Simulation summary

SiO2(101) (α-cristobalite, 4.9 single silanols/nm²), band of the wag of CH2 bonded to two C (mixed with the twist of CH2 bonded to C and N; rock of CH2 bonded to C and N; the lower in wavenumber of 2 such; one mode per cell) at the reacting site after the step O-H* + SiMe3(NC4H8) → O-SiMe2(NC4H8)* + CH4, 1.6 nm² surface cell; rev-vdW-DF2 (remark: such values missed their lab check in r2SCAN+rVV10; the product may have lower forms); band position (harmonic approximation) 1226 cm^-1
hexagonal La2O3 (P-3m1), Sb on La's site, charge +1, spin 1/2, about C3v symmetry, nucleus: Sb with 4 O at 1.99 Å, part of the defect and with the most spin; DD-PBE0 on HSE06 geometries (remark: this charge is never the stable one; the isotropic part lacks core polarization); ¹²¹Sb isotropic hyperfine parameter a 7796 MHz; axial component (A∥ − A_iso)/2 of the antimony-121 hyperfine tensor 193 MHz
wurtzite AlN (P63mc), Ta substituting for Al, charge 0, spin 1, about C3v symmetry, nucleus: Al with 4 N at 1.87 to 1.91 Å, 3.31 Å from the atom with the most spin, mean of 3 alike; HSE06 (remark: the isotropic part lacks core polarization); a_iso(²⁷Al) 7.78 MHz; axial part b of the aluminum-27 hyperfine interaction (A∥ = A_iso + 2b) 0.59 MHz
c-Si, Pt–S defect pair (Pt_Si–S_Si), charge 0, spin 1, about C3v symmetry, nucleus: Pt with 3 Si at 2.32 to 2.33 Å and 1 S at 2.42 Å, part of the defect and with the most spin; HSE06 (remark: transition-metal guests' couplings missed their lab check; the ground state is unsure; sensitive to the k-mesh; much of the isotropic part may be the PAW potential's error; rough, as it's sensitive to the k-mesh; the orbital term is left out, and may be large); principal component of A(¹⁹⁵Pt) with the smallest absolute value -167 MHz; principal component of A(¹⁹⁵Pt) with the middle absolute value -167 MHz; largest-magnitude principal ¹⁹⁵Pt HFCC -596 MHz; core-polarisation contribution to the ¹⁹⁵Pt Fermi-contact hyperfine constant -128 MHz
bilayer of a-Al2O3 on top of a-In3GaZn2O8, O atom (bonded to 2 Zn at 1.97 to 2.29 Å and 2 In at 2.14 to 2.21 Å; 2.6 Å from the defect's centre; 3.2 Å into the amorphous In3GaZn2O8 from the interface) at an O vacancy (charge 0; 5.2 Å into the amorphous In3GaZn2O8 from the interface) in a stack; r²SCAN ΔSCF on HSE06 geometries (remark: atoms' shifts narrowly missed their lab check; one small model of the interface); O 1s binding energy shift relative to the average inside the defect-free amorphous In3GaZn2O8 -0.24 eV
wurtzite GaN (P63mc), F–Fe defect pair (F_N–Fe_Ga), charge +2, spin 5/2, about Cs symmetry, nucleus: Ga with 4 N at 1.94 to 1.95 Å, 3.23 Å from the atom with the most spin; HSE06 (remark: the isotropic part lacks core polarization); isotropic hf interaction constant a of ⁶⁹Ga 7.10 MHz; anisotropic part (A∥ − a_iso)/2 of the ⁶⁹Ga hyperfine interaction 1.51 MHz
[Bi(C10H12N2O8)(H2O)2]⁻(aq), dodecahedral, singlet, ligand bound by 2 amine N and 4 carboxyl O; ligand, in any protonation state: ethylenediaminetetraacetate; B3LYP-D4/C-PCM with no outer waters; highest harmonic frequency 3835 cm^-1
alpha-Al2O3, Cu at an interstitial site, total magnetic moment 2 μB for q = +3 and 1 μB for q = +2; r2SCAN (remark: such barriers missed their lab check, and real ones can be far lower); Eb,p (classical, CC diagram, q = +2 before capture) 0.09 eV; hole capture barrier from Marcus theory (initial charge state +2) 0.09 eV
ordinary near-interface As–As bond in Al2O3/GaAs(001) (As-terminated substrate), 1.0 Å into the GaAs from interface 1, the upper As-terminated (001) face of GaAs against Al2O3, at a site bonded to 1 As + 2 Ga; TASK (remark: one site in one model; shallow levels aren't counted); stable charge state at the VBM of GaAs 0.00 e; q(EF = E_CBM), GaAs -1 e
interstitial H in non-crystalline In-Sn oxide of metal ratio In:Sn = 5:1, site-averaged value; HSE06 (remark: a learned potential made the glass; probably too shallow; leaves out levels buried in the valence band, so may be too shallow); filled Kohn-Sham level of H relative to the conduction band minimum, charge -1 -1.46 eV
bare Ru(0001), band of the antisymmetric deformation of CH3 bonded to C (the higher in wavenumber of 2 such; 3 modes per cell) at the reacting site after the step AlMe2(OiPr) → AlMe(OiPr)* + Me*, 1.0 nm² cell; rev-vdW-DF2 (remark: such values missed their lab check in r2SCAN+rVV10; the product may have lower forms); harmonic vibrational frequency (intensity-weighted average) 1422 cm^-1
the reaction Al(CH3CH(CH2)CH3)2(Me-amd)* → Al(CH3CH(CH2)CH3)2* + Me-amd* on Al/Cu-terminated θ-CuAl2(101), Me-amd: N,N'-dimethylacetamidinate; harmonic transition-state theory on r²SCAN+rVV10//rev-vdW-DF2 (remark: the same calculation in rev-vdW-DF2 missed its lab check on barriers); decadic logarithm of the forward rate coefficient in s⁻¹ at 200 °C 10.5; decadic logarithm of the forward rate coefficient in s⁻¹ at 300 °C 11.1; decadic logarithm of the forward rate coefficient in s⁻¹ at 400 °C 11.5; base-10 logarithm of the per-site reverse rate constant in s⁻¹ at 300 °C and unit coverages 10.7; log10 of the probability of reaction per surface impingement from the gas at 300 °C 0.0
NH3* on CH2CHCH2-precovered Ir(111), 2.9 CH2CHCH2 nm⁻², supercell area of 1.03 nm²; optB88-vdW//rev-vdW-DF2 (remark: the same calculation in rev-vdW-DF2 missed its lab check on clean surfaces); energy of adsorption (negative = exothermic) -0.70 eV; adsorption energy difference from the bare surface (positive if weaker) 0.57 eV
rutile SnO2, In–In defect pair (In_Sn–In_Sn), charge +1, spin 3/2, about C1 symmetry, nucleus: O with 2 Sn at 2.16 to 2.18 Å and 1 In at 2.30 Å, 3.37 Å from the atom with the most spin; r²SCAN on HSE06 geometries (remark: a lower, rearranged state exists; a state with opposed spins is lower; the ground state is unsure; in a test radical the isotropic part was over 25% off the all-electron value); isotropic ¹⁷O hyperfine constant A_iso -29.3 MHz; electron–nuclear dipolar coupling constant T for ¹⁷O (A∥ = A_iso + 2T) -36.8 MHz
Zr (P63/mmc), Li impurity; RPBE on r²SCAN geometries (remark: the same calculation in r2SCAN missed its lab check on differences between solutes); activation energy for vacancy-mediated diffusion at equilibrium, referenced to the most stable site 2.56 eV
Si2N2O (Cmc21), N–N defect pair (N_O–N_O), charge +1, spin 1/2, about Cs symmetry, nucleus: Si with 1 O at 1.62 Å and 3 N at 1.72 to 1.75 Å, 5.59 Å from the atom with the most spin, mean of 2 alike; DD-PBE0 on HSE06 geometries; site spin magnetisation (Voronoi-cell integration) 0.001 electrons
electron attachment to an isolated Fe(OAc)3 molecule with dissociation into neutral Fe(OAc)2 and the OAc⁻ anion; PBE0-D3(BJ)//ωB97X-D3(BJ) (remark: not checked against measurements); Eth (thermochemical, 0 K) -0.25 eV
dissociation step CH(a) → C(a) + H(a) on Rh(211) with a pre-existing adlayer of 5.6 C atoms per nm², supercell area of 1.07 nm²; r²SCAN+rVV10//rev-vdW-DF2 (remark: the same calculation in rev-vdW-DF2 missed its lab check on clean surfaces' barriers; the layer rearranges into a lower form than its reference; the layer has a lower arrangement that the search missed; the surface itself rearranges; counts from the reactant's rearranged layer; the slab's lower magnetic state isn't used); ETS − EIS, with the adsorbed reactant as initial state 1.20 eV; ETS − E(separately adsorbed products) 0.92 eV
aqueous cleavage of the Si-O bond of Si(CH2OH)(OH)2-OSiH3 (a cluster model of a low-k film or a silane's monolayer) by water (helped by H3PO4), 3 additional explicit water molecules, 1 M etchant, associative pathway, not the lowest path found; PBE0-D3(BJ)/SMD//B3LYP-D4 (remark: this method missed its lab check; a structure keeps a stray imaginary mode); Gibbs free energy of activation ΔG‡ at 25 °C for the greatest climb from the reactants or any previously reached minimum 76.9 kJ/mol
diffusion of the Al vacancy along the coincidence interface of NiAl(110) with N-terminated wurtzite AlN(000-1), lattices matched 8:11 by surface cells, in-plane rotation 12.4°, AlN lattice strained to fit by 3.7% and -2.7%; PBEsol (remark: the same calculation in r2SCAN missed its lab check; an idealized interface); [001] migration barrier 2.53 eV; [1-10] migration barrier 2.72 eV; excess migration barrier over bulk for the easiest direction 0.62 eV; migration barrier in the easiest direction minus the bulk's, plus the segregation energy -0.78 eV
HfO2 (Pca21), N–Sr defect pair (N_O–Sr_Hf), charge +2, at a 3-fold site of O, C1 symmetry, local vibrational mode: the 2nd highest of 2, an asymmetric O-N-O stretch; PBEsol at r²SCAN's lattice (remark: its lab check passed, but had no case like this); harmonic wavenumber ν̃ 968 cm^-1
anatase TiO2 (I41/amd) with H on 3.12% of the O sites (1.8×10²¹ cm⁻³), periodic array of neutral dopants, at the undoped r2SCAN lattice, no spin-orbit coupling; r2SCAN (remark: the same calculation in HSE06 missed its lab check; the Fermi level is uncertain); EF − EV 3.135 eV
Sn-doped 2H-MoSe2 (P63/mmc) with 4.17% of Mo sites substituted (6.7×10²⁰ cm⁻³), layered crystal in bulk form, ordered neutral dopants, lattice vectors from the r2SCAN+rVV10-relaxed undoped crystal; r²SCAN+rVV10 (remark: not checked against measurements); direction-averaged linear strain of the lattice at zero stress 0.396 %; eigenstrain along the c axis -0.304 %; basal-plane strain upon cell relaxation 0.746 %; linear lattice strain per unit dopant concentration 5.89 Å3; calculated shift in band-gap energy when only the dopants' lattice strain is included -0.028 eV
gaseous Rh(C2H4)2, name: bis(ethylene)rhodium; binary-encounter-Bethe (BEB) theory on G0W0 levels//ωB97X-D3(BJ) (remark: not checked against measurements); total cross section for ionization by electron impact at 50 eV 19.7 Å²; total cross section for ionization by electron impact at 70 eV 20.4 Å²; total cross section for ionization by electron impact at 100 eV 19.7 Å²; total cross section for ionization by electron impact at 200 eV 15.6 Å²; total cross section for ionization by electron impact at 500 eV 9.13 Å²; total cross section for ionization by electron impact at 1000 eV 5.53 Å²